Simulation summary

| crystal | space group | theory | result |
|---|---|---|---|
| HfCo3Ga2 | Cmmm | r2SCAN meta-GGA | nearest-neighbour bond length d(Co–Ga) 2.51 Å; nearest-neighbour bond length d(Hf–Co) 2.57 Å |
| CoFe<sub>3</sub> | R-3m | r2SCAN meta-GGA | nearest-neighbour bond length d(Fe–Co) 2.46 Å; distance between nearest iron atoms 2.46 Å |
| ZnAu<sub>2</sub>La<sub>3</sub> | Cmmm | r2SCAN meta-GGA | nearest-neighbour bond length d(La–Au) 3.15 Å; nearest-neighbour bond length d(La–Zn) 3.25 Å |
| Ca2ZnAl2 | C2/m | r2SCAN meta-GGA | nearest-neighbour bond length d(Zn–Al) 2.61 Å; nearest-neighbour bond length d(Ca–Al) 3.16 Å |
| SrB<sub>2</sub>S<sub>4</sub> | I4/m | r2SCAN meta-GGA | nearest-neighbour bond length d(B–S) 1.93 Å; nearest-neighbour bond length d(Sr–S) 3.02 Å |
| Rh<sub>2</sub>SrSb<sub>2</sub> | P4/nmm | r2SCAN meta-GGA | nearest-neighbour bond length d(Rh–Sb) 2.63 Å; nearest-neighbour bond length d(Sr–Sb) 3.48 Å |
| PbTlCa<sub>4</sub>N<sub>2</sub> | Amm2 | r2SCAN meta-GGA | nearest-neighbour bond length d(Ca–N) 2.37 Å; nearest-neighbour bond length d(Tl–Pb) 3.07 Å |
| Au<sub>4</sub>AgLa<sub>5</sub> | P4/mmm | r2SCAN meta-GGA | nearest-neighbour bond length d(La–Au) 3.23 Å; nearest-neighbour bond length d(La–Ag) 3.32 Å |
| Rb<sub>3</sub>H<sub>3</sub>As<sub>2</sub>O<sub>8</sub> | P1 | r2SCAN meta-GGA | nearest-neighbour bond length d(H–O) 1.01 Å; nearest-neighbour bond length d(As–O) 1.65 Å; nearest-neighbour bond length d(Rb–O) 2.82 Å |
| Co<sub>2</sub>SrP<sub>2</sub>N | I4/mmm | r2SCAN meta-GGA | nearest-neighbour bond length d(P–N) 1.71 Å; nearest-neighbour bond length d(Co–P) 2.19 Å; nearest-neighbour bond length d(Sr–N) 2.66 Å |
| CrNiK<sub>2</sub>Se<sub>4</sub> | Fddd | r2SCAN+rVV10 | nearest-neighbour bond length d(Cr–Se) 2.29 Å; nearest-neighbour bond length d(Ni–Se) 2.33 Å; nearest-neighbour bond length d(K–Se) 3.33 Å |
| Ce2ICl5 | Pm | r2SCAN+U | nearest-neighbour bond length d(Ce–Cl) 2.89 Å; nearest-neighbour bond length d(Ce–I) 3.26 Å |
| ThAg<sub>2</sub>Tl<sub>2</sub>Te<sub>4</sub> | C2/m | r2SCAN+rVV10 | nearest-neighbour bond length d(Ag–Te) 2.82 Å; nearest-neighbour bond length d(Th–Te) 3.14 Å; nearest-neighbour bond length d(Tl–Te) 3.39 Å |
| AuH<sub>3</sub>SI<sub>3</sub> | Pc | r2SCAN+rVV10 | nearest-neighbour bond length d(H–S) 1.36 Å; nearest-neighbour bond length d(H–I) 2.39 Å; nearest-neighbour bond length d(Au–I) 2.64 Å |
| Na3Mg2SbS6 | C2/m | r2SCAN meta-GGA | nearest-neighbour bond length d(Sb–S) 2.52 Å; nearest-neighbour bond length d(Mg–S) 2.62 Å; nearest-neighbour bond length d(Na–S) 2.84 Å |
| PtMnHf<sub>2</sub> | P4/mmm | r2SCAN meta-GGA | nearest-neighbour bond length d(Hf–Mn) 2.75 Å; nearest-neighbour bond length d(Hf–Pt) 2.84 Å |
| In<sub>5</sub>Sc<sub>2</sub>La<sub>2</sub>Ca | P4/mbm | r2SCAN meta-GGA | nearest-neighbour bond length d(Sc–In) 2.94 Å; nearest-neighbour bond length d(La–Sc) 3.06 Å; nearest-neighbour bond length d(Ca–In) 3.30 Å |
| MnFe<sub>7</sub>P<sub>8</sub>O<sub>32</sub> | Pm | r2SCAN+U | nearest-neighbour bond length d(P–O) 1.51 Å; nearest-neighbour bond length d(Mn–O) 1.86 Å; nearest-neighbour bond length d(Fe–O) 1.92 Å |
| PuF<sub>3</sub> | P6<sub>3</sub>/mmc | r2SCAN+U | nearest-neighbour bond length d(Pu–F) 2.36 Å |
| Ta<sub>2</sub>Sc<sub>3</sub>C<sub>4</sub> | C2/m | r2SCAN meta-GGA | nearest-neighbour bond length d(Ta–C) 2.10 Å; nearest-neighbour bond length d(Sc–C) 2.25 Å |
| Sn<sub>13</sub>La<sub>5</sub> | Immm | r2SCAN meta-GGA | distance between nearest tin atoms 2.87 Å; nearest-neighbour bond length d(La–Sn) 3.19 Å |
| C14H32Cl8Fe2N4O6 | P-1 | r2SCAN+rVV10 | nearest-neighbour bond length d(H–Cl) 2.29 Å |
| CuPdNb | I4mm | r2SCAN meta-GGA | nearest-neighbour bond length d(Pd–Cu) 2.63 Å; nearest-neighbour bond length d(Nb–Cu) 2.74 Å |
| FeBiSr<sub>2</sub>O<sub>5</sub> | Cmc2<sub>1</sub> | r2SCAN+U | nearest-neighbour bond length d(Fe–O) 1.84 Å; nearest-neighbour bond length d(Bi–O) 2.08 Å; nearest-neighbour bond length d(Sr–O) 2.50 Å |